We ran r²SCAN on AlIn3YN5 (Imm2) and found that its mean atomic volume is 15 Å3/atom. When GaCu6 (R-3m) is calculated with HISS+SOC, the mean atomic volume is 12 Å3/atom. When Sr2SnP2 (Immm) is calculated with GGA-PBEsol, the mean atomic volume is 25 Å3/atom. When B2GaAl2N5 (I-4m2) is calculated with PET-OMat-S+D3(BJ) (machine-learned potential), the mean atomic volume is 9 Å3/atom. When InTeO3H (P-1) is calculated with r²SCAN, the mean atomic volume is 15 Å3/atom. When Ag6AsPO8 (R3) ((10-10) in-plane biaxial strain of -1.5%) is calculated with HSE, the mean atomic volume is 14 Å3/atom. We ran MS-PBEl on Al5Rh2Ta (I4/mmm) and found that its mean atomic volume is 15 Å3/atom. We ran r²SCAN on Hg4SnSe2Te3 (R-3m) and found that its mean atomic volume is 27 Å3/atom. When Ge4Sn4S2Te5Se (P2/m) ((001) in-plane biaxial strain of +1.5%) is calculated with PET-OMAD-S (machine-learned potential), the mean atomic volume is 26 Å3/atom. When BaRbCl3 (R-3) is calculated with PET-OMat-S (machine-learned potential), the mean atomic volume is 41 Å3/atom. When Mg2PbSe2Te (P3m1) is calculated with r²SCAN0, the mean atomic volume is 25 Å3/atom. We ran r²SCAN on GaAuCu2Se4 (I-42m) ((100) in-plane biaxial strain of -2%) and found that its mean atomic volume is 22 Å3/atom. When NiSr3As2O9 (P-3m1) is calculated with MACE-MPA-0 (machine-learned potential), the mean atomic volume is 12 Å3/atom. When PdLa2As2 (P6_3/mmc) (P = 0.5 GPa) is calculated with PET-OMAD-S (machine-learned potential), the mean atomic volume is 24 Å3/atom. When Ni8GaGe2 (Immm) is calculated with HSE, the mean atomic volume is 12 Å3/atom. When NiSeTe (P2_13) (P = 5 GPa) is calculated with SOGGA, the mean atomic volume is 18 Å3/atom.